Simulation summary

When the (110) surface of VCr3 [Cmcm] (9.3 Å film) is calculated with LDA (remark: doubtful: it includes the strain energy of another functional's geometry), the surface energy is 3.80 J/m². When a neutral H interstitial defect in USbTe [P4/nmm] (24-atom cell, from the pure elements) is calculated with MACE-MPA-0 (machine-learned potential), the formation energy is 0.26 eV. When the (100) surface of Ti₂RuCoSi₂ [Pmn2₁] (3.8 Å film) is calculated with r2SCAN, the density of states within about 0.2 eV of the Fermi level is 0.748 states/eV per atom. We ran r²SCAN+rVV10 on Ir₃Ni₇ [C2/m] (remark: doubtful: it includes the strain energy of another functional's geometry) and found that its formation energy is 0.08 eV per atom.